Calculated properties

r2SCAN+rVV10 run on 3-atom W cluster on bare NiSi(010), in the setting Pnma, whose b is the shortest axis, most stable structure found, including reactions with the surface (remark: may include a change of the surface itself; it reacts with the surface, and a lower structure may well be missing; the thin slab distorts; the surface is metastable, as it has a lower form) finished: shortest intracluster W–W distance = 2.50 angstrom, shortest adsorbate–Si(surface) distance = 2.37 angstrom, total Bader charge of the cluster = 0.92 e, net spin magnetization of the cluster by Hirshfeld partitioning = 0.0 μ_B, E_adh, frozen free-cluster reference (positive = bound) = 17.56 eV
transition-state theory on optB88-vdW//r2SCAN+rVV10 run on α-cristobalite SiO2(101) with 4.9 Cl per nm², reaction Cl* + aniline → NHPh* + HCl, 1.63 nm² cell, gas at 10 Pa (remark: r2SCAN+rVV10 missed its lab check on sticking probabilities) finished: log10 of the net turnover frequency in s⁻¹ at 150 °C, neglecting competing reactions = -8.8, log10 of the net turnover frequency in s⁻¹ at 250 °C, neglecting competing reactions = -7.3, log10 of the net turnover frequency in s⁻¹ at 350 °C, neglecting competing reactions = -6.4, log10 of the net turnover frequency in s⁻¹ at 450 °C, neglecting competing reactions = -5.6
r2SCAN+rVV10//rev-vdW-DF2 run on atomic O on N(CH3)2-precovered Mo(110) (4.5 N(CH3)2/nm²), periodic surface cell of 1.12 square nanometres (remark: the same calculation in rev-vdW-DF2 missed its lab check on clean surfaces) finished: reaction energy of formation from gaseous H2O and gaseous H2 = -1.86 eV, adsorption energy penalty vs. the clean surface (positive = weaker binding) = 0.05 eV
HSE06 ΔSCF on r2SCAN+rVV10 geometries run on hydroxylated α-Al2O3 (0001) facet with bridge-bonded OH at a surface concentration of 15.3/nm², O atom (in C10H14IrO4; bonded to C and Ir; O-C 1.29 Å, O-Ir 2.05 Å) of the adsorbed product of the step O-H* + Ir(acac)3 → O-Ir(acac)2* + Hacac, coverage = 0.73/nm2 (remark: not checked against measurements; the product may have lower forms) finished: core-level O 1s binding-energy shift (relative to O bonded to C and Ir in gaseous Ir(acac)3) = -1.17 eV
TASK on r2SCAN geometries run on hexagonal SiC (4H, P6₃mc) containing 3.8×10²⁰ Ge atoms/cm³ in place of 0.781% of the C atoms, ordered array of neutral impurities on quasi-cubic (k) sites, 4 nearest-neighbor Si, pure host's r2SCAN lattice, local symmetry 3m, spin-orbit coupling neglected (remark: not checked against measurements; another form is close in energy, and other methods may prefer it) finished: CBM shift upon doping, with host-core alignment = -0.004 eV, Bloch character retained by the conduction band edge = 96 %, Ge share of the CB edge = 0.8 %
harmonic transition-state theory on RPBE//rev-vdW-DF2 run on H transfer from CH3OH* to hfac* to form Hhfac* and CH3O* on the Ir(111) surface, Hhfac: hexafluoroacetylacetone (enol), hfac: hexafluoroacetylacetonate finished: log10(k_rev/s⁻¹) at 300 °C, per site at unit coverages = 13.1
hybrid DFT (HSE06) run on oxygen vacancy in amorphous InGaZnO4 (cooling rate 270 K/ps), 168-atom supercell, sample 8 (remark: a learned potential made the glass; not checked against measurements; the RPA puts such levels lower in energy; corrected for the glass's own relaxation) finished: (+2/0) charge transition level below the conduction band minimum, between the most stable site of each charge state = -0.03 eV
ωB97M-V//ωB97X-D3(BJ) run on gas-phase dissociative electron attachment e⁻ + GaCl2(dmae) → GaCl(dmae) + Cl⁻, dmae: 2-dimethylaminoethoxo (remark: not checked against measurements) finished: thermodynamic threshold (T = 0 K) = 0.98 eV